HSE06 gives monoclinic CMo6N3Ti2 in No. 5 a density of states within about 0.4 eV of the Fermi energy of 0.353 states/eV per atom.